DFT (r2SCAN) run on K5HBr4 (space group I4/mmm), (001) face, 16.0 Å slab finished: surface energy γ = 0.13 J/m2
SevenNet-l3i5 (machine-learned potential) run on SrNi4Sn2 (space group I4/mcm), (101) face, 10.9 Å slab finished: surface energy γ = 0.97 J/m2
SevenNet-l3i5 (machine-learned potential) run on ThOsSi3 (space group I4mm), (100) face, 8.4 Å slab finished: surface energy γ = 1.22 J/m2
HISS run on Sr3RhN3 (space group P63/m), (0001) face, 13.1 Å slab (remark: doubtful: it includes the strain energy of another functional's geometry) finished: surface energy γ = 0.84 J/m2
DFT (r2SCAN) run on Rb2CuTaS4 (space group Fddd), (100) face, 5.5 Å slab finished: surface energy γ = 0.99 J/m2
hybrid DFT (HSE06) run on NbRh (space group P21/m), (010) face, 9.1 Å slab (remark: doubtful: it includes the strain energy of another functional's geometry) finished: surface energy γ = 2.56 J/m2
DFT (r2SCAN) run on Nb4ZnSi (space group P4/mcc), (101) surface, 3.9 Å film finished: surface energy γ = 2.23 J/m2
PET-OMAD-S (machine-learned potential) run on YHfIr2 (space group P4/mmm), (110) face, 9.1 Å slab finished: surface energy γ = 1.57 J/m2
BEEF-vdW run on Mg2YCu2Ge2 (space group R-3m), (11-20) surface, 10.5 Å film (remark: doubtful: it includes the strain energy of another functional's geometry) finished: surface energy γ = 1.03 J/m2
HISS run on ordered AlP0.25As0.75 (space group P3m1), (11-20) face, 7.9 Å slab (remark: doubtful: it includes the strain energy of another functional's geometry) finished: surface energy γ = 0.83 J/m2
SevenNet-0 (machine-learned potential) run on Cs2HgF6 (space group Fm-3m), (110) face, 12.8 Å slab finished: surface energy γ = 0.08 J/m2
DFT (r2SCAN) run on BeGeN2 (space group Pna21), (100) face, 7.7 Å slab finished: surface energy γ = 2.14 J/m2
DFT (PBEsol) run on IrNi5Zn4 (space group P4/mmm), (101) face, 10.4 Å slab finished: surface energy γ = 2.22 J/m2
r²SCAN+SOC run on NbPt3Al2 (space group P4/mmm), (101) face, 13.7 Å slab finished: surface energy γ = 2.02 J/m2
DFT (r2SCAN) run on HfRhPdSn (space group F-43m), (110) face, 4.6 Å slab finished: surface energy γ = 1.33 J/m2
MACE-MPA-0+D3(BJ) (machine-learned potential) run on ZnTe (space group Pmmn), (001) face, 8.6 Å slab finished: surface energy γ = 0.82 J/m2; vs lab value: ZnTe (F-43m): surface energy 0.56 J/m² ((110) face, fracture energy, fracture experiments)